Calculated properties

With DFT-LDA, we obtain for the (010) surface of HfZr2Rh3 (Immm) (slab thickness = 8.7 Å) a calculated band gap of 0.00 eV.
With hybrid DFT (HSE06), we obtain for the (010) surface of K2Li3Br5 (C2/m) (8.4 Å film) a calculated band gap of 5.35 eV.
Calculations on Ti2RhPtCu2Al2 (P-4m2) with hybrid DFT (HSE06) yield a calculated band gap of 0.00 eV.
With HISS, we obtain for CdZn3Se2Te2 (R3m) a calculated band gap of 1.81 eV.